5L-WSe2 in the AbA BcB AbA BaB AcA configuration, sites lettered from the bottom, anions in capitals by optB86b-vdW (remark: not checked against measurements) → difference in mean electrostatic potential at the atomic sites (layer 2 minus layer 1, counted from the bottom) -39.3 mV, difference in mean electrostatic potential at the atomic sites (layer 3 minus layer 2, counted from the bottom) 48.2 mV, difference in mean electrostatic potential at the atomic sites (layer 4 minus layer 3, counted from the bottom) -0.1 mV, difference in mean electrostatic potential at the atomic sites (layer 5 minus layer 4, counted from the bottom) -57.7 mV
Ge-doped InAs (F-43m, 2.8×10²⁰ cm⁻³, 1.56% of In sites substituted), periodic array of neutral dopants, at the undoped r2SCAN+rVV10 lattice, no spin-orbit coupling by r²SCAN (remark: the same calculation in HSE06 missed its lab check) → Burstein–Moss shift ΔEBM (undoped host, rigid bands, same electron concentration) 1.291 eV, optical mass for the same number of electrons added to the frozen bands of the undoped host 0.233 m_e, unscreened plasma frequency ħω_p (rigid-band model of the undoped host, same electron density) 1.28 eV